Calculations on the (310) surface of Sr3Hg2 (P4/mbm) (ending in Hg over Sr) with r2SCAN yield a work function Φ of 2.75 eV.
Calculations on a hole trapped by its own lattice distortion in Ca2Al2O5 (dicalcium aluminate) (Ima2, #46) with r2SCAN yield a stabilisation energy of the self-trapped state of 0.44 eV, a trap level above the valence band edge of 1.57 eV and a distortion energy E_dist of 1.13 eV.
Calculations on interstitial magnesium in Mg4TiN4 (P-1, #2) with r2SCAN with HSE06 band edges (remark: further charges may be stable) yield a ZPL (h⁺ capture at q = +1) of 1.92 eV, a relaxation energy for hole capture in charge state +1 of 0.60 eV, an average phonon energy for hole capture in charge state +1 of 62 meV, a lower bound on the HR factor for hole capture at charge +1 of 9.8, a classical NMP hole-capture barrier (initial charge state +1) of 0.71 eV and a photoluminescence peak energy for radiative recombination of a valence-band hole with the defect in charge state +1 of 1.31 eV.
With r2SCAN with HSE06 band edges, we obtain for Mg on Ba's site in Ba2MgC6O6N6 (R-3) a (+/0) defect level above the top of the valence band of 1.12 eV and a (+/0) defect level below the bottom of the conduction band of 4.57 eV.
Calculations on a chlorine atom occupying an oxygen lattice site in CaFe2O4-type strontium yttrium oxide (4c site (0.07, 0.25, 0.58)) with r2SCAN with HSE06 band edges (remark: further charges may be stable) yield a number of unpaired electrons (q = +1) of 0.00 and a number of unpaired electrons (q = 0) of 1.
Calculations on a (1 1 0)-oriented surface of CuBSe2 (C2/m, #12) (terminated by a half layer of Cu over Se) with r2SCAN yield a mean of the two principal surface stresses (tension positive) of 0.3 N/m.
With HSE06, we obtain for a (1 1 0)-oriented surface of CuGaTeS (I2_12_12_1, #24) (terminated by CuGaS2 over CuGaTe2, from the bulk band edges) an E_vac − E_CBM of 4.16 eV.
Calculations on a (1 3 0)-oriented surface of Pt3Pb2Se2 (Cmcm, #63) (terminated by Se (out of Pt2Se) over Pt, Pb, 2 Pt (out of Pt2Se) and Se) with r2SCAN yield a specific surface energy of 0.40 J m⁻².
Calculations on the (101) surface of ZnMo2O7 (P21) (ending in O over O and Mo) with r2SCAN yield an out-of-plane displacement of outer oxygen atoms (positive away from the slab centre) of -0.13 Å.
Calculations on a gallium vacancy in Ga7AlO12 (P-1, #2) (2i site at (0.09, 0.09, 0.7), under the growth conditions most favorable for the defect) with r2SCAN with HSE06 band edges yield a defect formation enthalpy with the Fermi energy at midgap of 4.58 eV.
With r2SCAN, we obtain for a (0 0 1)-oriented surface of Ni9AlB8 (Cmcm, #63) (terminated by a half layer of Ni over 2 B) an out-of-plane displacement of outer nickel atoms (positive away from the slab centre) of -0.41 Å.
With r2SCAN, we obtain for a (0 0 1)-oriented surface of SmPdSn (Pnma, #62) (terminated by Sm over PdSn) a mean of the two principal surface stresses (tension positive) of 1.5 N/m.
Calculations on antisite cadmium on the zinc sublattice in CdZn3Se4 (P-43m, #215) (at the defect's most favorable μ limit) with r2SCAN with HSE06 band edges yield an energy of formation for net charge 0 with the electron chemical potential at the VBM of 0.04 eV.
Calculations on interstitial Ca in Ca11Al14O32 (C2) (in the growth that favours it most) with r2SCAN with HSE06 band edges (remark: further charges may be stable; Its formation energy is below zero at every Fermi level, so either the crystal takes up this defect in bulk, or a competing phase that would limit it isn't listed) yield a defect formation enthalpy with the Fermi energy at midgap of -4.51 eV.
With r2SCAN with HSE06 band edges, we obtain for a lithium atom occupying a beryllium lattice site in Be2TeS (I-42d, #122) (remark: further charges may be stable) a (0/-) defect level above the top of the valence band of 0.74 eV and a (0/-) defect level below the bottom of the conduction band of 2.25 eV.
With r2SCAN, we obtain for a (0 0 1)-oriented surface of AgHg2GaS4 (I-42m, #121) (terminated by a half layer of Hg over 2 S, from the bulk band edges) an E_vac − E_CBM of 5.02 eV.